Computed values

tungsten (space group Pm-3n), A15 structure, in shear on (001) along [110], other stresses relaxed by r2SCAN => strain normal to the plane (at 1.4% shear strain) 0.0 %, strain normal to the plane (at 3.5% shear strain) 0.0 %, strain normal to the plane (at 7% shear strain) 0.1 %, strain normal to the plane (at 10.5% shear strain) 0.2 %, strain normal to the plane (at 14% shear strain) 0.4 %, strain normal to the plane (at 17.5% shear strain) 0.6 %
a 6-layer stack of WS2 in AbA BcB CaC BcB CaC BcB stacking, sites lettered from the bottom, anions in capitals by LDA (remark: not checked against measurements) => valence band maximum relative to the vacuum above -5.220 eV, conduction band minimum relative to the vacuum above -4.295 eV
anatase polymorph of TiO<sub>2</sub> with 1 O-site vacancy and substitution of 2 Ti by Nd per 16 formula units, lowest arrangement found, stress-free, space group P1, the ideal anatase cell's axes a ≤ b by PBEsol (remark: not checked against measurements; the anatase cell is partly reconstructed; an anion lies between two sites, so this means little; functionals give different space groups; the cell is polar, so this may be a frozen ferroelectric's response; includes local shifts around the defects) => ionic polarization from formal charges 15.3 μC/cm²
intermediate in the gas-phase ligand metathesis WO<sub>2</sub>Cl<sub>2</sub> + BBr<sub>3</sub> → WO<sub>2</sub>BrCl + BBr<sub>2</sub>Cl, singlet, with both the old and the new bonds by ωB97X-D3(BJ) => B-Cl distance (bond that the reaction forms) 1.91 Å, B-Cl Mayer bond order (bond that the reaction forms) 0.88
the third transition state in the aqueous cleavage of the Si-Ge bond of Si(GeH3)(OH)2-GeH3 (a cluster model of SiGe) by F⁻, 6 further explicit waters, etchant at 1 mol/L, associative path; at this point: H transfer by ωB97M-V/SMD//B3LYP-D4 => intrinsic atomic orbital charge on the central Si 1.59 e, intrinsic atomic orbital charge on the leaving Ge -0.15 e
Cu on 1L 1T-PtS<sub>2</sub> (one adsorbed atom) by transition-state theory on rev-vdW-DF2 with r2SCAN+rVV10's prefactor (remark: the same calculation in r2SCAN+rVV10 missed its lab check on barriers) => rate per path of hopping in the easiest direction (25 °C) 1.1e+09 s⁻¹, rate per path of hopping in the easiest direction (100 °C) 5e+09 s⁻¹, rate per path of hopping in the easiest direction (250 °C) 2.8e+10 s⁻¹, rate per path of hopping in the easiest direction (400 °C) 7.3e+10 s⁻¹
H-terminated Si(111) (initially one H per surface Si) with 2.6 H atoms per nm² replaced by I, recoil ejection of I from the surface, kick along the outward normal to the I atom, which has 1 I-Si bond to the surface and is outermost, 1.15 nm² cell at 0 K, one trajectory after a recoil of 4.287 eV by r2SCAN molecular dynamics => gain in potential energy (at 20.59 fs) 0.62 eV, gain in potential energy (at 44.79 fs) 1.50 eV, gain in potential energy (at 73.39 fs) 2.47 eV, gain in potential energy (at 108.59 fs) 3.31 eV, gain in potential energy (at 159.19 fs) 3.30 eV
Zr solute at the Σ9 (111)/(-1-15)[1-10] asymmetric tilt GB in fcc Cu, one solute atom per 1.00 nm² by r2SCAN (remark: only its sign was checked against measurements) => Rice-Wang change in the work of separation per solute atom (negative if embrittling) (solute left where the cleavage finds it) 0.48 eV, change in the work of separation per area (solute left where the cleavage finds it) 0.08 J/m²
reaction Ru(acac)3(g) + 1/2 H2(g) → Ru(s) + Hacac(g) + 2 CH2CO(g) + 5/2 C2H4(g) + CO2(g), Hacac: acetylacetone (enol), acac: acetylacetonate by ωB97M(2) with measured sublimation enthalpies (remark: the same calculation in ωB97M-V missed its lab check) => reaction enthalpy at 298 K 3.49 eV
NO/β-Si<sub>3</sub>N<sub>4</sub>(0001) adsorption system, bare surface, coverage 0.67 per nm², intact by RPBE-D3//r2SCAN+rVV10 (remark: not checked against measurements; the surface is metastable, as it has a lower form) => adsorption energy (negative if bound) -1.72 eV
a-In-Ga-O (cation ratio In:Ga = 1:5), Ga atom (bonded to 5 O at 1.89 to 2.05 Å), defect-free, quenched sample 8 by r2SCAN with semicore states (remark: such values missed their lab check; a learned potential made the glass) => quadrupole coupling C_Q of ⁷¹Ga 17.0 MHz
otherwise bare Si(001)-(2×1) with one Ge atom immediately beneath the site, reaction GeH3* → GeH2* + H* (decomposition of an adsorbed fragment; the group's H moves to a surface Si atom that is two bonds from its site) at the two atoms of one dimer (Si-GeH3 and Si-H), 2.36 nm² cell by RPBE//r2SCAN+rVV10 (remark: not checked against measurements) => reaction energy 0.62 eV, reaction energy (to the product, at the best site found) -0.92 eV
InAs (space group F-43m), in compression along [111], other stresses relaxed by r2SCAN (remark: not checked against measurements; approximate; only a few wavevectors were tested) => true stress at the first instability (an elastic one) 14.1 GPa, engineering compressive strain at the first instability 19.2 %
breakdown of CCHCHCHCCHCHC already adsorbed on platinum (111) into CHCHCCHCHCHC* and adsorbed C by optB88-vdW//rev-vdW-DF2 (remark: the same calculation in rev-vdW-DF2 missed its lab check) => activation barrier from the adsorbed reactant 1.45 eV
cassiterite (tin dioxide), N replacing O neighboring N replacing O, charge -1, spin 1/2, about Cs symmetry, nucleus: Sn with 6 O at 2.04 to 2.07 Å, 4.7 Å from the atom with the most spin by DD-PBE0 on HSE06 geometries => net spin on the atom (in its Voronoi cell) -0.001 electrons
Ti(N(CH3)2)2Cp adsorbed on Si/Ti-terminated C54-TiSi2(131) (axes a < b < c) by rev-vdW-DF2 => longest C-N bond length within the adsorbate 1.49 Å, longest Ti-C bond length within the adsorbate 2.44 Å, longest C-C bond length within the adsorbate 1.42 Å
the product complex of the gas-phase protolysis Ti(N(CH3)2)2Cl2 + HCl → Ti(N(CH3)2)Cl3 + HN(CH3)2, singlet by r2SCAN-D4//ωB97X-D3(BJ) (remark: not checked against measurements) => enthalpy at 298 K relative to the separated reactants -121.4 kJ/mol
amorphous In-Ga-Zn oxide (In:Ga:Zn = 1:2:1), O atom (bonded to 2 Ga and 1 Zn; 3.23 Å from the defect) at interstitial H (charge -1; as a hydroxyl; nearest metals Zn at 2.5 Å, Ga at 2.5 Å, Ga at 2.6 Å, Zn at 2.9 Å and Ga at 3.1 Å) by r2SCAN (remark: not checked against measurements; a learned potential made the glass; it may ionize in a larger cell; metals trap two of the electrons, and in HSE06 such forms are almost never as stable as charge +1; includes a lasting rearrangement of the glass; without the cell's charged background, about 0.2 eV higher per unit of positive charge; with the core hole its sign may differ) => initial-state O 1s binding-energy shift (relative to its element's mean in the defect-free film) -0.24 eV, initial-state O 1s binding-energy shift (relative to the same atom without the defect) -0.38 eV
B4 zinc oxide, O vacancy neighboring Cu replacing Zn, net spin 0 μB at charge +1 and 1 μB at charge 0 by HISS (remark: a lower electronic state was found; one charge is never the lowest (negative U); one vibration describes it poorly; such values missed their lab check) => Huang Rhys factor (charge +1, from the geometry of charge 0) 190, effective phonon energy (charge +1, along the +1/0 configuration coordinate) 15 meV, effective phonon energy (charge 0, along the +1/0 configuration coordinate) 20 meV
Sb segregated at the Σ9 (114)[1-10] symmetric tilt grain boundary in bcc Mo, one solute atom per 0.84 nm² by PBEsol (remark: the same calculation in r2SCAN missed its lab check) => segregation energy from a substitutional site in bulk Mo (negative if bound) (most stable site) -1.10 eV
corundum (alumina), Al vacancy neighboring Hf replacing Al, charge -1, spin 1/2, about C1 symmetry, nucleus: Al with 6 O at 1.85 to 1.94 Å, 1.89 Å from the atom with the most spin by DD-PBE0 on HSE06 geometries => quadrupole coupling eQVzz/h of ²⁷Al -3.79 MHz, net spin on the atom (in its Voronoi cell) -0.005 electrons
SiH<sub>4</sub>* + Cl* → SiH<sub>3</sub>* + HCl* on Mo<sub>3</sub>Si(110) (Si termination, precovered with 8.9 Cl per nm²), 1.35 nm² cell by rev-vdW-DF2 (remark: this method missed its lab check on clean surfaces' barriers; the layer rearranges into a higher form than its reference, and a lower one may exist; it binds differently on the clean surface) => energy of the transition state less that on the clean surface, both relative to the gas 3.08 eV
second transition state in the aqueous oxidation of the Si-H bond of SiH3-H by H2O2 with F⁻, 3 further explicit waters, etchant at 1 mol/L, its parts already together, multistep oxidation; at this point: H-O forms, Si-H breaks, O-O breaks and H transfer by B3LYP-D4/C-PCM => Si-H distance (bond to the leaving group) 1.607 Å, magnitude of the imaginary frequency 710 cm-1
a-Ga-Zn-O (cation ratio Ga:Zn = 2:1), O atom (of a hydroxyl; neighbours Zn at 1.98 Å (which has 3 O), Zn at 2.00 Å (4 O); H at 0.977 Å; 0.98 Å from the defect) at interstitial H (charge -1; as a hydroxyl; nearest metals Zn at 2.2 Å, Zn at 2.5 Å, Ga at 2.5 Å, Ga at 2.7 Å and Ga at 2.7 Å) by r2SCAN (remark: such values missed their lab check; a learned potential made the glass; the structure isn't a minimum in HSE06; metals trap two of the electrons; includes a lasting rearrangement of the glass) => quadrupole coupling C_Q of ¹⁷O -5.96 MHz, field-gradient asymmetry η 0.57